First-principles data

We ran HSE on MgZnS2 (R-3m) and found that its calculated band gap is 2.97 eV.
When KTlPb2Cl6 (R3) is calculated with GGA-PBEsol, the hole mass (harmonic mean over directions) is 0.496 m_e, the shear modulus (Hill average) is 5.59 GPa, the Young's modulus (Hill average) is 15.46 GPa, the elastic constant C11 is 34.14 GPa and the elastic constant C12 is 23.48 GPa.
When Sr2La2O2S3 (C2/m) is calculated with MACE-MPA-0 (machine-learned potential), the volume is 25.2 Å³ per atom.
When Au2HgCl3I (P1) is calculated with r2SCAN+D3(BJ) (remark: doubtful: it includes the strain energy of another functional's geometry), the energy of formation is -0.41 eV per atom.
When YAl2Ge2 (P-3m1) is calculated with mTASK, the density of states within about 0.2 eV of the Fermi level is 0.260 states/eV per atom.
When HfTi3Ga4Sb4 (I4mm) is calculated with r2SCAN+rVV10, the calculated band gap is 0.00 eV.
When V4CrNi (P4/mmm) is calculated with PET-OMat-S (machine-learned potential), the bulk modulus is 187 GPa.
We ran HSE on HfRu4Zn2Ge (P4/mmm) and found that its volume is 14.2 Å³ per atom.
When CsNaCl2 (P4/nmm) is calculated with optPBE-vdW, the volume is 33.3 Å³ per atom.
We ran WC on InAl3PSb3 (Pmm2) (remark: doubtful: it includes the strain energy of another functional's geometry) and found that its energy of formation is -0.18 eV per atom.
When Ba2Cu3AgO4 (C2/m) (1.5 GPa) is calculated with PET-OMat-S (machine-learned potential), the lowest optical phonon at the zone centre (negative if imaginary) is 31.26 cm⁻¹.
We ran LDA on ScInS2 (R3m) and found that its energy of formation is -1.43 eV per atom.
We ran PBEsol+DMFT on HfTiAu2 (P4mm) (at 5 GPa) and found that its largest lasting moment of a d shell in the paramagnet is 0.061 μB, its largest instantaneous moment of a d shell is 1.645 μB and its mass enhancement of the quasiparticles is 1.086.
When Cu2ZnPbO4 (C2/m) (on the lattice of Cu2ZnSnO4) is calculated with r²SCAN, the mean distance to the nearest neighbour is 1.871 Å and the mean distance from the Pb site to its 6 nearest neighbours is 2.166 Å.
When Zr4Ta4HgAu3 (I4mm) is calculated with MACE-MPA-0 (machine-learned potential), the lowest optical phonon at the zone centre (negative if imaginary) is 45.48 cm⁻¹.
We ran r2SCAN+D3(BJ)+SOC on Ta3Zr5 (P4/mmm) (on the lattice of Ta3Nb5) and found that its calculated band gap is 0.00 eV.
We ran GGA-PBEsol on NiAs-type MgSe (P63/mmc) (-1.5% biaxial strain in the (0001) plane) and found that its volume is 19.8 Å³ per atom.
We ran GGA-PBEsol on SrLi2SiTe4 (I-42m) (remark: without LO-TO splitting) and found that its top optical phonon is 351 cm⁻¹.
We ran HSE on CsAcSeTe (R3m) (-1.6% strain applied along the [0001] axis) (remark: without LO-TO splitting) and found that its top optical phonon is 129 cm⁻¹.
When SeO2 (Pmc21) (+2% uniaxial strain along [010]) is calculated with HSE06+D3, the calculated band gap is 5.21 eV.
When Rb2CaMgF6 (Fm-3m) is calculated with GGA-PBEsol, the mean electron mass is 0.48 electron masses.
We ran r²SCAN on SrCa2O3 (Immm) (remark: without LO-TO splitting) and found that its top optical phonon is 539 cm⁻¹.
We ran LDA on SnGe3Si6 (Imm2) and found that its volume is 21.3 Å³ per atom.
We ran PET-MAD-S 1.6 (machine-learned potential) on Zn4SeS3 (P-43m) and found that its energy of formation is -0.98 eV per atom.